DFT results

Compound; Symmetry; System; Functional; Remark; Result
NaLi3Mn2Br4Cl4; Pm, monoclinic; -; HLE16; -; net magnetic moment μ 0.71 Bohr magnetons per atom
Pb3Sn2SeTe4; I4/mmm, tetragonal; (100) surface, film 6.7 angstroms in thickness; HISS; doubtful: it includes the strain energy of another functional's geometry; surface energy 0.48 J m⁻²
BaCaNi4Ge2; P-6m2, hexagonal; substitutional platinum on the nickel site (6-fold site), 1/16 substitution; DFT (PBEsol); -; DOS near E_F (about ±0.4 eV) 0.621 states/eV per atom
Mn6GeSi; P4/mmm, tetragonal; neutral antisite silicon on the manganese sublattice (next to 8 Mn and 4 Si), calculated in a cell of 32 atoms; r2SCAN meta-GGA; doubtful: the cells may be in different spin or electronic states, so their differences needn't come from the stated change; "average outward displacement of the defect's nearest neighbors -0.025 Å; largest displacement of a host atom 0.097 Å"